Simulation summary

Crystal, Space group, Case, Functional, Remark, Surface energy [J/m2]
L12 CrPt3, -, "(311) surface, 7.0 Å slab", PBEsol, -, 2.5
Pt2Ag3, P42/m, "(110) surface, 8.9 Å film", optB88-vdW, doubtful: it includes the strain energy of another functional's geometry, 1.6
CuAl2-type Cr2B, -, "(101) surface, 9.8 Å slab", r2SCAN, -, 3.7
CrRu2, Pnma, "(100) surface, 5.1 Å film", rev-vdW-DF2, doubtful: it includes the strain energy of another functional's geometry, 3.2
Rb2NbCl6, "Fm-3m, #225", "(111) surface, 17.2 Å slab", PET-OMAD-S (machine-learned potential), -, 0.1
V3W3N4, "P4mm, #99", "(110) surface, 8.2 Å slab", rev-vdW-DF2, doubtful: it includes the strain energy of another functional's geometry, 2.0
CoCuSnBi, P3m1, "(11-20) surface, 6.1 Å film", BEEF-vdW, doubtful: it includes the strain energy of another functional's geometry, 0.9
TiAs2-type HfSb2, -, "(010) surface, 18.7 Å slab", HSE06, doubtful: it includes the strain energy of another functional's geometry, 0.9
Ti3Rh2Pd, P4/mmm, "(110) surface, 6.1 Å film", r²SCAN+SOC, doubtful: it includes the strain energy of another functional's geometry, 1.9
Ba2PdSn6, "P-3m1, #164", "(10-10) surface, 5.9 Å slab", r2SCAN, -, 0.4
AgCu3, P4/mmm, "(110) surface, 5.7 Å film", HSE06, doubtful: it includes the strain energy of another functional's geometry, 1.2
NiPS, "Pca2_1, #29", "(100) surface, 10.9 Å slab", PBEsol, -, 0.6